Simulation summary

crystal; case; functional; remark; result
bare TiN(100); "tetrakis(dimethylamido)molybdenum adsorbed on a full inhibitor layer of acetic acid (bound by AcOH → C2H3O2* + ½ H2; 5.6 per nm²), 1.78 nm² cell"; transition-state theory on optB88-vdW//r2SCAN+rVV10; "not checked against measurements; its electronic state is in doubt; with estimated vibrations"; "decadic logarithm of the molecular desorption rate constant in s⁻¹ at 150 °C 11.3; decadic logarithm of the molecular desorption rate constant in s⁻¹ at 250 °C 12.7"
baddeleyite-type hafnium oxide; Ti-for-Hf substitution adjacent to an O self-interstitial, global-minimum configuration found for each charge state; HSE; not checked against measurements; "(0/2-) charge transition level above the VBM 2.39 eV; pressure coefficient of ε(0/-2) − EV -2 meV/GPa; linear pressure coefficient of E_CBM − ε(0/-2) 3 meV/GPa"
SiH3SiH2 adsorbed on Co/Si-terminated CoSi2(110); -; rev-vdW-DF2; a bond is so stretched that an adsorbate may be little more than its pieces; "net Bader charge of the adsorbate -0.01 e; work function change upon adsorption at one adsorbate per 1.21 nm² -0.04 eV; highest adsorbate normal-mode frequency (harmonic approximation) 2085 cm⁻¹"
adsorbed Mo(NH2)(CO) on β-phase Mo2N(001) with a mixed Mo–N termination; -; RPBE//rev-vdW-DF2; the same calculation in rev-vdW-DF2 missed its lab check; formation energy (reference states: Mo(s), CH4(g), H2O(g), NH3(g), H2(g)) 2.01 eV
B-doped layered hexagonal Al0.75Sc0.25N (8.33% of cation sites, layers held flat); lattice-matched in plane to wurtzite (0001), biaxially strained by -1%, one SQS supercell (Al32Sc12B4N48); HSE06 on r2SCAN+rVV10 geometries; not checked against measurements; "energy of the highest occupied state measured from the wurtzite film's, with the anions as the common reference 0.18 eV; conduction-band minimum (CBM) position vs. that of the WZ film, with energies lined up at the anions -0.21 eV"
gas-phase reaction YCl3 + H2O → YCl2(OH) + HCl; -; ωB97M(2)//PBE0-D3(BJ); not checked against measurements; ΔH(298 K) of reaction 34.6 kJ/mol
CH2C(O)CHC(CH2)O on N-precovered Rh(111) (4.0 N/nm²); in-plane cell area 1.01 nm²; rev-vdW-DF2; this method missed its lab check on clean surfaces; "energy of formation from CH4(g), H2O(g) and H2(g) 4.75 eV; adsorption energy difference from the bare surface (positive if weaker) 0.28 eV"
a-In-Zn-O (cation ratio In:Zn = 1:2); "H atom (neighbours Zn at 1.76 Å (which has 4 O), Zn at 1.77 Å (5 O); nearest O at 2.29 and 2.39 Å) with the most spin in its sphere at an O vacancy holding two H (charge +1; as two H on metals; the missing O was bonded to 2 In and 2 Zn; nearest metals Zn at 1.9 Å, In at 2.1 Å, In at 2.3 Å, Zn at 3.0 Å and Zn at 3.4 Å)"; HSE06 on r2SCAN geometries; "a learned potential made the glass; this form is never the stable one in HSE06"; spin-up minus spin-down s-electron count in the atomic PAW sphere 0.231 electrons